According to r²SCAN, Zn5Y (P6/mmm) has a lightness (L*) of 79, an a* coordinate in CIELAB color space of -1, a CIELAB b* of 0.00 and a colour coordinate C* (CIELAB) of 1.